Calculated properties

1. ordered AgGa0.5Al0.5Se2 [I-4], V_Se: r2SCAN+rVV10 with HSE06 band edges no-phonon line energy for hole trapping by the defect in charge state -1 1.47 eV, relaxation energy for hole capture in charge state -1 0.26 eV, avg. phonon energy (h⁺ capture at q = -1) 22 meV, HR factor S, lower limit (h⁺ capture, charge state -1) 11.4, crossing-point barrier for nonradiative multiphonon hole capture by the center in charge state -1 1.45 eV, luminescence peak if a centre of charge -1 captures a hole radiatively 1.22 eV